Q: What does r2SCAN ΔSCF on r2SCAN+rVV10 geometries give for a Cl atom (bonded to Hf, and to Ti of the surface; one of 2 alike) of intact adsorbed HfCp2Cl2 on clean TiN(100) slab (θ = 0.86 nm⁻²) (remark: its lab check passed, but had no case like this)?
A: The Cl 2p3/2 BE (vs. EF, one-point calibration to experiment) is 199.51 eV.

Task: estimate the PBEsol ΔSCF on r2SCAN+rVV10 geometries result for a Cl atom (bonded to Mo) of intact adsorbed MoCl5 on am-Al2O3 with a surface OH concentration of 7.2 per nm² (θ = 0.90 nm⁻²) (remark: its lab check passed, but had no case like this; one small patch, and a learned potential made the glass; the surface is metastable, as it has a lower form; less sure, as electrons probably drifted into a level that the hole pulls down).
Answer: Cl 2p3/2 BE (vs. E_vac of the adsorbate-free surface, one-point calibration to experiment) 204.22 eV

Task: estimate the HSE06 ΔSCF on r2SCAN+rVV10 geometries result for a Cl atom (in Cl3H2NTa; bonded to Ta; accepting an H bond from O; one of 3 alike) of the adsorbed product of the step O-TaCl4* + NH3 → O-TaCl3(NH2)* + HCl (earlier: TaCl5 binds at O-H and loses Cl as HCl) on hydroxylated α-cristobalite SiO2(101) (single silanols, 4.9 OH/nm²) (θ = 0.61 nm⁻²) (remark: its lab check passed, but had no case like this; the product may have lower forms).
Answer: Cl 2p3/2 BE (vs. E_vac of the adsorbate-free surface, one-point calibration to experiment) 204.63 eV

Task: estimate the r2SCAN ΔSCF on r2SCAN+rVV10 geometries result for a Cl atom (bonded to Hf of the surface; accepting an H bond from O) of reacted AlCl3 (split into AlCl2 (on Hf and O) and Cl (on Hf)) on hydroxylated monoclinic HfO2(001), with 7.6 bridging OH per nm² (coverage 0.95 per nm²) (remark: its lab check passed, but had no case like this; other products may be lower).
Answer: Cl 2p3/2 BE (vs. E_vac of the adsorbate-free surface, one-point calibration to experiment) 202.66 eV

Task: estimate the PBEsol ΔSCF on r2SCAN+rVV10 geometries result for a Cl atom (bonded to Ir of the surface; one of 3 alike) of reacted SnCl4 (split into ClSn (on Ir) and 3 × Cl (on Ir)) on Ir(111), with a quarter layer of O in fcc hollows (2×2) (coverage 0.98 per nm²) (remark: its lab check passed, but had no case like this; other products may be lower).
Answer: Cl 2p3/2 BE (vs. EF, one-point calibration to experiment) 197.46 eV

Task: estimate the HSE06 ΔSCF on r2SCAN+rVV10 geometries result for a Cl atom (in ClH2Si; bonded to Si) of the adsorbed product of the step O-H* + SiH2Cl2 → O-SiH2Cl* + HCl on hydroxylated (001) surface of anatase TiO2 with 4.7 terminal OH groups per nm² (θ = 0.78 nm⁻²) (remark: its lab check passed, but had no case like this; the real surface's full reconstruction is left out; the product may have lower forms).
Answer: Cl 2p3/2 BE (vs. E_vac of the adsorbate-free surface, one-point calibration to experiment) 205.12 eV

Q: What does HSE06 ΔSCF on r2SCAN+rVV10 geometries give for a Cl atom (in ClH2Si; bonded to Si) of the adsorbed product of the step O-H* + SiH2Cl2 → O-SiH2Cl* + HCl on hydroxylated wurtzite ZnO(10-10), with 3.0 terminal OH, 3.0 bridging OH and 3.0 H2O per nm² (coverage 0.75 per nm²) (remark: its lab check passed, but had no case like this; the product may have lower forms)?
A: The Cl 2p3/2 BE (vs. E_vac of the adsorbate-free surface, one-point calibration to experiment) is 204.54 eV.